Calculated properties

compound & theory & remark & defect formation energy at the boundary minus that of the same defect in bulk TaN [eV] \\
\hline
diffusion of the O interstitial or interstitialcy along the Σ13 (31-40) twin boundary in WC-type TaN & RPBE & not checked against measurements & -3.36 \\